When the (100) surface of AuCu5 (space group Cmmm) (9.2 Å film) is calculated with r2SCAN (remark: doubtful: the k-mesh, or the interpolation on it, may be too coarse), the work function φ is 4.58 eV.

When a (010) film of MnFe3Co (about 8 Å thick (on the ordered crystal's own axes), with Pt for the outermost Mn) is calculated with r2SCAN, the work function φ is 4.96 eV.

We ran HSE06 on the Pd6Ge2As (10-10) surface (space group P-62m, hexagonal) (film 11.9 angstroms in thickness) and found that its work function φ is 4.65 eV.

We ran HSE06 on a (100)-oriented slab of Co3PtNi2 (ca. 11 Å thick, in the ordered crystal's own setting, outermost Ni sites occupied by Fe) and found that its work function φ is 3.84 eV.

We ran LDA on the (10-10) surface of Sn3BiTe4 (space group R-3m) (5.3 Å film) and found that its work function φ is 4.18 eV.

When the Sc5Ru4Pt (101) surface (space group P4/mmm, tetragonal) (film 12.5 angstroms in thickness) is calculated with PBEsol, the work function φ is 3.52 eV.

We ran rVV10 on the (111) surface of NpH2 (space group Fm-3m) (14.8 Å film) (remark: not the ground state) and found that its work function φ is 3.43 eV.

When the TiRu3P2 (010) surface (space group Pmc21, orthorhombic) (film 20.4 angstroms in thickness) is calculated with PBEsol, the work function φ is 4.02 eV.